Computed values

| Formula | Symmetry | Case | Functional | Formation energy from the elements [eV atom⁻¹] |
|---|---|---|---|---|
| TiWO5 | P21/c | - | r2SCAN+U | -2.6 |
| CsSrLaNi$_{6}$P$_{6}$ | P4/nmm | - | DFT-r2SCAN | -0.8 |
| LiCuO$_{2}$ | C2/m | - | r2SCAN+U+rVV10 | -1.2 |
| Bi$_{2}$GeO$_{5}$ | Cmc2$_{1}$ | - | DFT-HSE06 | -1.4 |
| Bi$_{2}$MoO$_{6}$ | Pca2$_{1}$ | - | DFT-r2SCAN | -1.7 |
| SbTeSe | C2/m | - | r2SCAN+D4 | -0.2 |
| ErLuTe2 | R-3m | - | DFT-r2SCAN | -1.3 |
| HfTi$_{3}$Nb$_{2}$Mo$_{2}$ | R3m | - | DFT-r2SCAN | 0.0 |
| Cu$_{3}$TaTe$_{3}$Se | R3m | - | r2SCAN+rVV10 | -0.4 |
| ZnAl$_{2}$Ge | P4/mmm | - | DFT-r2SCAN | 0.2 |
| CdIn$_{2}$SiN$_{4}$ | Pmn2$_{1}$ | - | DFT-r2SCAN | -0.4 |
| CuCoO$_{2}$ delafossite | - | no spin | r2SCAN+U | -1.1 |
| TiWN$_{3}$ | Imm2 | - | DFT-r2SCAN | -1.0 |
| Ba$_{8}$Be$_{24}$O$_{31}$ | P$\bar{6}$ | - | DFT-r2SCAN | -2.9 |
| BeB2S4 | P42/m | - | DFT-r2SCAN | -0.6 |
| HoScGa | Pnma | - | DFT-r2SCAN | -0.6 |
| TlBiS$_{2}$ | R$\bar{3}$m | - | DFT-r2SCAN | -0.5 |
| Be$_{6}$RuO$_{8}$ | P$\bar{4}$2m | - | DFT-r2SCAN | -2.4 |
| MgZn3 | Pm-3m | - | DFT-PBEsol | 0.0 |
| Li$_{5}$MgHf$_{18}$N$_{24}$ | Cmmm | - | DFT-r2SCAN | -1.8 |
| Ti$_{2}$InC MAX phase | - | - | DFT-r2SCAN | -0.8 |
| IrPdIn2 | P4/mmm | - | DFT-r2SCAN | -0.4 |
| Ba3SnO | Imma | - | DFT-r2SCAN | -1.6 |
| YZr$_{2}$N$_{3}$ | P4/nmm | - | DFT-r2SCAN | -1.9 |